According to PBEsol, La3AuAl3Si2 (P-62m) has a formation energy per atom of -0.66 eV atom⁻¹.
At the WC level, YScC3N6 (Cm) (remark: doubtful: it includes the strain energy of another functional's geometry) shows a formation energy per atom of -0.77 eV atom⁻¹.
At the PBEsol level, SnPbTi2O6 (I4mm) shows a formation energy per atom of -2.41 eV atom⁻¹.
At the MS1 level, Sn2Te3 (R-3m) (remark: doubtful: it includes the strain energy of another functional's geometry) shows a formation energy per atom of -0.18 eV atom⁻¹.
According to PET-MAD-S 1.6 (machine-learned potential), In3Ti2Hf3 (No. 193) has a formation energy per atom of -0.24 eV atom⁻¹.
According to optB88-vdW, Ni5Ba6O15 (No. 155) (remark: doubtful: it includes the strain energy of another functional's geometry) has a formation energy per atom of -2.15 eV atom⁻¹.
According to PBEsol, Ga3V2NbF18 (No. 2) has a formation energy per atom of -2.57 eV atom⁻¹.
According to PBEsol, Ba4SbTe2Cl (I4/mmm) has a formation energy per atom of -1.72 eV atom⁻¹.
At the rVV10 level, BiNi2Hf2Sb (No. 12) shows a formation energy per atom of -0.37 eV atom⁻¹.
At the SevenNet-0+D3(BJ) (machine-learned potential) level, Na3LaCl6 (R-3) shows a formation energy per atom of -2.20 eV atom⁻¹.
At the r2SCAN level, BiInSn4Ni6 (No. 38) shows a formation energy per atom of -0.16 eV atom⁻¹.
According to optB86b-vdW, V2Nb2B3 (No. 12) (remark: doubtful: it includes the strain energy of another functional's geometry) has a formation energy per atom of -0.37 eV atom⁻¹.
According to PBEsol, ZrNbFe2As2 (Pmn21) has a formation energy per atom of -0.73 eV atom⁻¹.
At the vdW-DF3-opt1 level, Mo8Ti (No. 139) (remark: doubtful: it includes the strain energy of another functional's geometry) shows a formation energy per atom of -0.09 eV atom⁻¹.
According to LDA, SrLu2F8 (C2/m) (remark: doubtful: it includes the strain energy of another functional's geometry) has a formation energy per atom of -4.25 eV atom⁻¹.
According to BEEF-vdW, Cu12Pt3Ni (No. 229) (remark: doubtful: it includes the strain energy of another functional's geometry) has a formation energy per atom of -0.08 eV atom⁻¹.